Calculated properties

formula; space group; method; heat of formation [eV per atom]
Co7PtNi2; No. 156; DFT (PBEsol); 0.04